manganese mononitride (MnN) (I4/mmm, tetragonal) was studied in HSE, where its density of states within about 0.4 eV of the Fermi energy equals 0.202 states/eV per atom and its largest atomic spin magnetic moment equals 3.710 μB. Experimentally, MnN (θ, tetragonally distorted rocksalt, I4/mmm) has an ordered moment of 3.3 μB (for Mn, 298 K, neutron powder diffraction).
As_S (3-fold site) in stibnite antimony trisulfide (1/24 substitution) was studied in r2SCAN+D3(BJ), where its substitution energy equals 1.79 eV.
In_Pd (site 3 of 3) in YPd₆Cu₆ (C2/m, monoclinic) (1/12 substitution) was studied in HSE, where its substitution energy equals -0.27 eV.
Bi_Nb (site 2 of 2) in Nb₂GeO₆ (Cc, monoclinic) (1/8 substitution) was studied in HSE, where its computed largest eigenvalue gap in the neighborhood of the Fermi level equals 3.060 eV and its computed E_LUMO − E_HOMO equals 3.060 eV.
Within HSE06+D3(BJ), an isolated sheet of TeAsCl (P6₃mc, hexagonal) (layer count 2) is found to have a computed smallest direct gap of 1.065 eV and a harmonic average of the effective mass of holes over crystal directions of 0.815 m_e.
Co_Pt (next to 3 In and 9 Pt) in Pt₅In (P6̄2m, hexagonal) (20% Co doping) was studied in HISS, where its density of states within about 0.4 eV of the Fermi energy equals 0.390 states/eV per atom, its near-EF spin polarization equals -6.44 %, its net spin magnetisation per cell equals 2.073 μB and its largest atomic spin magnetic moment equals 2.032 μB.
Within HSE, Nb5VW4 (P4/mmm) is found to have a computed band gap of 0.00 eV.
Within GGA-PBEsol, Hf₃VC₂As₂ (P3m1, trigonal) is found to have a density of states within about 0.4 eV of the Fermi energy of 0.438 states/eV per atom.
Bi2Sb4STe8 (Cm) was studied in r2SCAN+rVV10, where its electron effective mass equals 0.12 m_e.
An isolated sheet of WMoS₃Se (Cm, monoclinic) (layer count 1) was studied in HSE06+D3(BJ), where its computed band gap equals 2.10 eV.
Zr5N5O2 (C2/m) was studied in HSEsol, where its density of states within about 0.4 eV of the Fermi energy equals 0.082 states/eV per atom.
Within GGA-PBEsol, a neutral N interstitial in Fe6Co4PdNi (P2/m) (24-atom cell) is found to have a largest host-atom relaxation distance of 0.276 Å.